Q: What does DFT-HSE06 give for orthorhombic As1 K1 Li2 [Pmmn, orthorhombic]?
A: The calculated smallest direct gap is 1.362 eV.

Q: What does r2SCAN+SOC give for InGa4AsSb4 [Imm2] (remark: doubtful: the gap is so narrow that the bands may be crossed or inverted)?
A: The calculated smallest direct gap is 0.125 eV.

Task: estimate the DFT-HSE06 result for the tetragonal Be1 Ca2 N2 (100) surface [I4/mmm, tetragonal] (3.5 Å film).
Answer: calculated smallest direct gap 0.857 eV

Task: estimate the DFT-r2SCAN result for rhombohedral Al5 P2 Sb3 [R3m, rhombohedral].
Answer: calculated smallest direct gap 0.770 eV

Task: estimate the HSE12s result for tetragonal O6 Sr2 W1 Zn1 [I4/m, tetragonal].
Answer: calculated smallest direct gap 5.000 eV

Q: What does HSEsol give for the rhombohedral Ge4 S2 Se1 Te1 (112̄0) surface [R3m, rhombohedral] (3.9 Å film)?
A: The calculated smallest direct gap is 1.616 eV.

Q: What does DFT-HSE06 give for MgZn2Te3 [Cc]?
A: The calculated smallest direct gap is 2.472 eV.

Q: What does HSEsol+SOC give for the monoclinic N2 S1 Te2 Y4 (110) surface [C2/m, monoclinic] (11.1 Å film)?
A: The calculated smallest direct gap is 2.305 eV.

Task: estimate the HSE06+D3(BJ) result for trigonal F1 Ga1 S1 [P3m1, trigonal].
Answer: calculated smallest direct gap 4.603 eV

Q: What does revTPSS give for a free-standing 2D crystal of orthorhombic S3 Ti1 [Cmcm, orthorhombic] (3 layers)?
A: The calculated smallest direct gap is 0.195 eV.
In the lab, bulk S3 Ti1 (P21/m) shows a band gap of 1.3 eV.

Q: What does DFT-PBEsol give for the monoclinic Bi3 Sb1 Te6 (010) surface [P2₁/m, monoclinic] (4.3 Å film)?
A: The calculated smallest direct gap is 1.216 eV.

Task: estimate the DFT-HSE06 result for the tetragonal Cu4 S4 Zr1 (001) surface [I4̄2m, tetragonal] (5.3 Å film).
Answer: calculated smallest direct gap 3.074 eV